{"compound": "NiSi", "space_group": "Pnma", "system": "vanadium-for-Si substitution, Δμi ≤ 0 and vacancy E_f ≥ 0 as the only bounds on the rich limits, no limits from other compounds", "method": "RPBE on r²SCAN geometries", "remark": "not checked against measurements", "defect formation energy of dissolved V, Ni-rich chemical potentials, bulk V reference [eV]": 0.65, "defect formation energy of dissolved V, Si-rich chemical potentials, bulk V reference [eV]": 1.58}